First-principles data

| crystal | symmetry | system | functional | result |
|---|---|---|---|---|
| Ta4CoP | I422 | neutral Co-on-P antisite, 24-atom cell | SCAN+rVV10 | density of states within about 0.4 eV of the Fermi level 0.702 states/eV per atom |
| CuTi4InSe8 | I-4m2 | neutral Se vacancy (next to 1 Cu and 3 Ti), 28-atom cell | BLYP | density of states within about 0.4 eV of the Fermi level 0.567 states/eV per atom; spin polarisation near the Fermi level 48.82 %; net spin moment of the cell 6.712 μB; largest spin moment on one atom 0.871 μB |
| Rh4CuAl3 | Pmmm | neutral antisite copper on the aluminum sublattice (Cu_Al) (14-fold site), 32-atom supercell | r2SCAN+SOC | density of states within about 0.4 eV of the Fermi level 0.453 states/eV per atom |
| Sc3CuZn3Si2 | P31m | neutral antisite zinc on the silicon sublattice (Zn_Si), 27-atom supercell | BEEF-vdW | density of states within about 0.4 eV of the Fermi level 0.385 states/eV per atom |
| Zr2Ti3RuN6 | C2/m | - | vdW-DF-C09 | density of states within about 0.4 eV of the Fermi level 0.600 states/eV per atom |
| LaPd4Zn8 | C2/m | gallium-for-zinc substitution (Ga_Zn) (14-fold site), 1 in every 16 substituted | DFT (r2SCAN) | density of states within about 0.4 eV of the Fermi level 0.423 states/eV per atom |
| MnAu2Al | P6_3/mmc | neutral antisite aluminum on the manganese sublattice (Al_Mn), 32-atom supercell | DFT (r2SCAN) | density of states within about 0.4 eV of the Fermi level 0.257 states/eV per atom; spin polarisation near the Fermi level -4.93 %; net spin moment of the cell 31.52 μB; largest spin moment on one atom 4.443 μB |
| Ti2WCu4Al | P21/m | - | r2SCAN+D3(BJ) | density of states within about 0.4 eV of the Fermi level 0.609 states/eV per atom |
| Ti4InBiN2 | P-6m2 | P substituting for N, 1 in 8 | DFT (r2SCAN) | density of states within about 0.4 eV of the Fermi level 0.635 states/eV per atom |
| TiMo3Se2Te6 | P3m1 | neutral selenium vacancy (V_Se) (next to 3 Ti), 36-atom supercell | r2SCAN+rVV10 | density of states within about 0.4 eV of the Fermi level 0.157 states/eV per atom |
| C14 TaCo2 | P6_3/mmc | hafnium-for-cobalt substitution (Hf_Co) (site 1 of 2), 1 in every 24 substituted | HSE12s | density of states within about 0.4 eV of the Fermi level 0.446 states/eV per atom; spin polarisation near the Fermi level 20.89 %; net spin moment of the cell 53.68 μB; largest spin moment on one atom 2.457 μB |
| Sc2V2GeSi | P4mm | hafnium-for-scandium substitution (Hf_Sc) (5-fold site), with 25% hafnium | MGGAC | density of states within about 0.4 eV of the Fermi level 0.670 states/eV per atom; spin polarisation near the Fermi level -10.55 %; net spin moment of the cell 1.849 μB; largest spin moment on one atom 0.237 μB |